Simulation summary

Q: What does PBEsol give for tetragonal LiSr2AuO4 (P4/mmm, No. 123) (remark: doubtful)?
A: The directionally averaged hole effective mass (harmonic mean) is 1.272 mₑ.

Q: What does MACE-MPA-0 (machine-learned potential) give for monoclinic In2SnGeO7 (Cm, No. 8)?
A: The formation energy is -1.73 eV per atom.